* a-InGaZnO (In:Ga:Zn = 2:1:2), O atom (bonded to 1 In, 1 Ga and 2 Zn; 2.92 Å from the defect) at an O vacancy holding one H (charge -1; as H on metal; the missing O was bonded to 3 In and 1 Zn; nearest metals In at 1.8 Å, In at 2.2 Å, Zn at 2.2 Å, In at 2.3 Å and Zn at 3.7 Å): HSE06 on r2SCAN geometries (remark: such values missed their lab check; a learned potential made the glass; it may ionize in a larger cell; metals trap two of the electrons, and in HSE06 such forms are almost never as stable as charge +1) ¹⁷O quadrupolar coupling constant C_Q -3.05 MHz
* amorphous In-Zn oxide (In:Zn = 1:1), O atom (bonded to 4 In and 1 Zn; to 3 In and 1 Zn without the defect; 2.96 Å from the defect) at an O vacancy holding one H (charge -1; as H on metal; the missing O was bonded to 3 In; nearest metals In at 2.1 Å, In at 2.2 Å, In at 2.3 Å, Zn at 3.1 Å and Zn at 3.2 Å): HSE06 on r2SCAN geometries (remark: such values missed their lab check; a learned potential made the glass; it may ionize in a larger cell; metals trap two of the electrons, and in HSE06 such forms are almost never as stable as charge +1) ¹⁷O quadrupolar coupling constant C_Q -1.61 MHz
* amorphous Ga-Zn oxide (Ga:Zn = 1:5), O atom (bonded to 4 Zn; 2.61 Å from the defect) at interstitial H (charge -1; as H on metal; nearest metals Zn at 1.6 Å, Zn at 1.8 Å, Zn at 3.1 Å, Zn at 3.2 Å and Ga at 3.3 Å): LAK on r2SCAN geometries (remark: such values missed their lab check; a learned potential made the glass; usually not the lowest form at this charge) ¹⁷O quadrupolar coupling constant C_Q -1.82 MHz
* a-InGaZnO (In:Ga:Zn = 2:1:3), O atom (bonded to 1 In, 1 Ga and 2 Zn; 3.64 Å from the defect) at an O vacancy holding one H (charge -1; as H on metal; the missing O was bonded to 1 In and 3 Zn; nearest metals Zn at 2.0 Å, Zn at 2.2 Å, In at 2.2 Å, Zn at 2.4 Å and Zn at 3.2 Å): HSE06 on r2SCAN geometries (remark: such values missed their lab check; a learned potential made the glass; it may ionize in a larger cell; metals trap two of the electrons, and in HSE06 such forms are almost never as stable as charge +1) ¹⁷O quadrupolar coupling constant C_Q -2.38 MHz
* amorphous Ga2O3 (a-Ga2O3), O atom (bonded to 3 Ga; 2.70 Å from the defect) at an O vacancy holding one H (charge -1; as H on metal; the missing O was bonded to 3 Ga; nearest metals Ga at 1.5 Å, Ga at 1.7 Å, Ga at 2.0 Å, Ga at 3.1 Å and Ga at 3.3 Å): LAK on r2SCAN geometries (remark: such values missed their lab check; a learned potential made the glass; metals trap two of the electrons) ¹⁷O quadrupolar coupling constant C_Q 5.80 MHz
* amorphous In-Ga-Zn oxide (In:Ga:Zn = 1:4:1), O atom (bonded to 1 In, 2 Ga and 1 Zn at 1.84 to 2.24 Å), defect-free, quenched sample 4: LAK on r2SCAN geometries (remark: such values missed their lab check; a learned potential made the glass) ¹⁷O quadrupolar coupling constant C_Q 2.83 MHz
* a-InGaZnO (In:Ga:Zn = 10:1:1), O atom (bonded to 4 In; 3.46 Å from the defect) at interstitial H (charge -1; as H on metal; nearest metals Zn at 1.8 Å, In at 1.9 Å, In at 2.9 Å, In at 3.3 Å and In at 3.4 Å): HSE06 on r2SCAN geometries (remark: such values missed their lab check; a learned potential made the glass; the structure isn't a minimum in HSE06; usually not the lowest form at this charge) ¹⁷O quadrupolar coupling constant C_Q -1.46 MHz
* amorphous Ga-Zn mixed oxide with a molar Ga-to-Zn ratio of 1:1, O atom (bonded to 1 Ga and 2 Zn; 3.56 Å from the defect) (the higher in coupling of 2 such) at an O vacancy holding one H (charge +1; as H on metal; the missing O was bonded to 2 Ga and 1 Zn; nearest metals Ga at 1.8 Å, Zn at 2.0 Å, Ga at 2.8 Å, Ga at 3.5 Å and Ga at 3.6 Å): LAK on r2SCAN geometries (remark: such values missed their lab check; a learned potential made the glass) ¹⁷O quadrupolar coupling constant C_Q 4.54 MHz
* amorphous Ga-Zn mixed oxide with a molar Ga-to-Zn ratio of 1:2, O atom (bonded to 2 Ga and 1 Zn; 1.87 Å from the defect) at interstitial H (charge +1; as a hydroxyl; nearest metals Zn at 2.3 Å, Zn at 2.4 Å, Ga at 2.6 Å, Zn at 2.7 Å and Zn at 3.1 Å): HSE06 on r2SCAN geometries (remark: such values missed their lab check; a learned potential made the glass; includes a lasting rearrangement of the glass) ¹⁷O quadrupolar coupling constant C_Q 4.65 MHz
* amorphous In-Zn mixed oxide with a molar In-to-Zn ratio of 5:1, O atom (bonded to 2 In and 1 Zn at 1.93 to 2.11 Å), defect-free, melt-quenched sample 7: r2SCAN with semicore states (remark: such values missed their lab check; a learned potential made the glass) ¹⁷O quadrupolar coupling constant C_Q 5.60 MHz
* amorphous In-Zn mixed oxide with a molar In-to-Zn ratio of 1:3, O atom (bonded to 2 In and 2 Zn at 1.96 to 2.20 Å), defect-free, melt-quenched sample 5: r2SCAN with semicore states (remark: such values missed their lab check; a learned potential made the glass; the sign means little, as η is near 1) ¹⁷O quadrupolar coupling constant C_Q 2.37 MHz
* amorphous Ga-Zn mixed oxide with a molar Ga-to-Zn ratio of 5:1, O atom (of a hydroxyl; neighbours Ga at 1.88 Å (which has 5 O), Ga at 2.07 Å (5 O); H at 0.989 Å; 0.99 Å from the defect) at interstitial H (charge -1; as a hydroxyl; nearest metals Ga at 2.3 Å, Ga at 2.6 Å, Ga at 2.7 Å, Zn at 3.0 Å and Ga at 3.2 Å): HSE06 on r2SCAN geometries (remark: such values missed their lab check; a learned potential made the glass; metals trap two of the electrons; includes a lasting rearrangement of the glass; the sign means little, as η is near 1) ¹⁷O quadrupolar coupling constant C_Q -4.72 MHz, η (EFG) 0.99